Computed values

Crystal, Symmetry, Case, Theory, Remark, Result
baddeleyite-type HfO2, -, "Be(Hf), charge 0, atom: O with 1 O at 1.49 Å and 1 Hf at 2.13 Å, 1.9 Å from the defect", r2SCAN ΔSCF, "such values missed their lab check; metastable, as the same atoms form a lower defect", core-level O 1s binding-energy shift (relative to the same site in the perfect crystal) 1.56 eV; core-level O 1s binding-energy shift (relative to the mean over O's sites in the perfect crystal) 1.32 eV; initial-state part of the O 1s shift (relative to the same site in the perfect crystal) 1.50 eV; final-state (screening) part of the O 1s shift (relative to the same site in the perfect crystal) 0.06 eV
h-BN, P63/mmc, "Mg on B's site next to a vacancy of N, at the measured lattice, charge -1, spin 1/2, about Cs symmetry, nucleus: N with 3 B at 1.43 to 1.46 Å, 1.46 Å from the atom with the most spin, mean of 2 alike", HSE06, -, principal ¹⁴N hyperfine value (smallest in size) -1.37 MHz; principal ¹⁴N hyperfine value (middle in size) -2.54 MHz; principal ¹⁴N hyperfine value (largest in size) -2.82 MHz; core-polarization part of the isotropic ¹⁴N hyperfine coupling 0.06 MHz
amorphous gallium zinc oxide with an atomic Ga:Zn ratio of 5:1, -, "O atom (bonded to 2 Ga and 1 Zn at 1.83 to 1.98 Å), non-defective cell, melt-quench realization 3", r2SCAN, such values missed their lab check; a learned potential made the glass, quadrupole coupling C_Q of ¹⁷O 4.69 MHz; field-gradient asymmetry η 0.71
"ZrCp(NMe2)3 adsorbed on hydroxylated bixbyite In2O3(111), with 3.4 bridging OH per nm²", -, "coverage 0.56 per nm², intact", ωB97M-V//r2SCAN+rVV10, not checked against measurements; a bond of the surface opens, adsorption energy (negative if bound) -1.88 eV
paratellurite (TeO2), -, Y(Te), DD-RSH-CAM, a further charge may be stable; this method missed its lab check, highest stable charge 3 e; lowest stable charge -1 e
interstitial O near the interface of amorphous SiO2 on monolayer MoS2, -, "0.2 Å into the monolayer MoS2 from interface 1, bonded to 1 S at charge 0, bonded to 1 S at charge -2", HISS, one site in one model; shallow levels aren't counted, stable charge across the gap of monolayer MoS2 0.00 e
"near-interface Si dangling bond (three N neighbours) with an extra Br, Si3N4 on polar-face GaN", -, "a-Si3N4/GaN(000-1) N-face, interface 2, 1.0 Å into the a-Si3N4", r2SCAN, one site in one model; shallow levels aren't counted; a lower structure may be missing; the defect moves or rebonds away from this site, stable charge with the Fermi level at the VBM of GaN 1 e; stable charge with the Fermi level at the CBM of GaN 0.00 e
α-Al2O3, R-3c, "Na on Al's site, charge 0, spin 1, about C1 symmetry, nucleus: Al with 6 O at 1.81 to 2.02 Å, 1.88 Å from the atom with the most spin, mean of 2 alike", HSE06, the isotropic part lacks core polarization, isotropic ²⁷Al hyperfine coupling a -13.4 MHz; axial ²⁷Al hyperfine coupling b (A∥ = a + 2b) 0.49 MHz
amorphous In-Ga-Zn oxide (In:Ga:Zn = 1:3:6), -, "O atom (bonded to 1 Ga and 2 Zn; 3.60 Å from the defect) at an O vacancy (charge 0; the missing O was bonded to 1 Ga and 3 Zn; nearest metals Zn at 1.7 Å, Zn at 1.7 Å, Zn at 1.9 Å, Ga at 2.1 Å and Ga at 3.3 Å)", r2SCAN, such values missed their lab check; a learned potential made the glass, quadrupole coupling C_Q of ¹⁷O 4.53 MHz; field-gradient asymmetry η 0.76
diamond cubic Si, "Fd-3m, No. 227", "C(i), total spin moment of 1 μB in the +1 charge state and 0 μB in the 0 charge state", r2SCAN, such energies were too low in their lab check, vertical emission energy if radiative (electron capture at charge +1) 0.56 eV; vertical photoionization energy (electron release from charge 0) 0.73 eV; vertical photoionization energy (hole release from charge +1) 0.21 eV
an extra Hf atom in hydrogenated amorphous silicon nitride (SiN:H) with 20% H, -, "charge +4, Fermi level at mid-gap, mean over cells' lowest sites", PBEsol on r2SCAN geometries, not checked against measurements; the glass is a bond-switching model, solution energy (against bulk Hf) 3.85 eV; solution energy (against a free Hf atom) -3.21 eV
beta-Si3N4, -, "P(Si)-V(N) pair, nitrogen site having 3 silicon neighbours, mean distance 1.74 Å, excess of spin-up over spin-down worth 0 μB at charge -2 and 1 μB at charge -3", DD-r2SCAN, a lower electronic state was found; it has rearranged away from the named sites; such values missed their lab check, emission width at 0 K (electron capture at charge -2) 0.52 eV; emission width at 0 K (hole capture at charge -3) 0.42 eV